DFT results

Zr3Cu3AuPb2 (space group P-62m) by DFT (PBEsol) -> mass density 10.71 g/cm3, average nearest-neighbor distance ⟨d_NN⟩ 2.661 angstrom, lattice constant a 6.677 angstrom, lattice parameter c 4.321 angstrom, average distance between Cu and its 6 nearest neighbours 2.632 angstrom, average distance between Au and its 6 nearest neighbours 2.632 angstrom
(11-20)-oriented CoMnGe surface (space group P6_3/mmc, no. 194), 4.0 Å film by DFT-LDA -> D(E) averaged from about 0.2 eV below to about 0.2 eV above E_F 0.877 states/eV per atom, spin polarisation in the vicinity of the Fermi level -16.17 %, maximum site-projected spin moment 3.197 Bohr magnetons
monoclinic Cr3Se4 (space group C2/m), (110) surface, 3.5 Å film by DFT (PBE) -> D(E) averaged from about 0.2 eV below to about 0.2 eV above E_F 0.553 states/eV per atom, spin polarisation in the vicinity of the Fermi level 100 %, maximum site-projected spin moment 3.337 Bohr magnetons
Bi4SSeTe4 (space group C2/m, no. 12) by PET-OMAD-S+D3(BJ) (machine-learned potential) -> formation energy from the elements -0.32 eV/atom
(100)-oriented NiCuSrAs2 surface (space group I-4m2, no. 119), 4.1 Å film by DFT (PBEsol) -> WF 3.69 eV
diamond cubic Si (space group Fd-3m), neutral Cu interstitial, 32-atom cell by DFT (PBE) (remark: doubtful) -> total spin moment m_s of the cell 0.000 Bohr magnetons, maximum site-projected spin moment 0.000 Bohr magnetons
In3Sc2Y2N7 (space group Imm2, no. 44) by DFT (r2SCAN) -> total (electronic + ionic) dielectric constant 74.4
NbSeTe (space group P6_3mc, no. 186), sheet, 2 layers by PBE+D3(BJ) -> D(E) averaged from about 0.2 eV below to about 0.2 eV above E_F 1.020 states/eV per atom
(010)-oriented HgP4 surface (space group P2_1/c, no. 14), 7.8 Å film by PBE0@PBE -> valence band maximum below the vacuum level 5.58 eV
MoTiS4 (space group P-6m2, no. 187), In replacing Mo (In_Mo), 1 in 4 by SCAN -> D(E) averaged from about 0.4 eV below to about 0.4 eV above E_F 0.518 states/eV per atom
α-tungstia (space group P4/ncc, no. 130), N replacing O (N_O) (next to 1 W), 4.17% N by PBE0 -> calculated energy gap between occupied and unoccupied states 0.000 eV, total spin moment m_s of the cell 1 Bohr magnetons, maximum site-projected spin moment 0.504 Bohr magnetons
(010)-oriented scandium orthotantalate surface (space group C2/c, no. 15), 16.2 Å film by DFT (r2SCAN) -> surface energy γ 1.29 J/m^2
TaNbCr4 (space group F-43m), V substituting for Ta, 1 in 4 by DFT (PBEsol) -> lattice constant a 6.834 angstrom, ⟨d⟩ from the doped site to its 16 NNs 2.845 angstrom, per-atom volume change ΔV/V_0 -1.157 %
TiHfN2 (space group C2, no. 5), Bi replacing Hf (Bi_Hf) (site 3 of 3), 11.1% Bi by DFT (PBE) -> D(E) averaged from about 0.4 eV below to about 0.4 eV above E_F 0.404 states/eV per atom
millerite (NiS) (space group R3m), (11-20) surface, 18.8 Å film by DFT (PBEsol) -> surface energy γ 0.81 J/m^2
MnP-type palladium monogermanide (space group Pnma, no. 62) by MS2 -> D(E) averaged from about 0.4 eV below to about 0.4 eV above E_F 0.268 states/eV per atom